r2SCAN run on InCu2F6 in Pnnm finished: c-axis hole effective mass = 5.6 m0, m*h,a = 16 m0, hole effective mass along the b axis = 47 m0
r2SCAN run on Zn7Au2 in P-3m1 finished: average partial charge on gold by Bader partitioning = -0.94 e, average partial charge on zinc by Bader partitioning = 0.27 e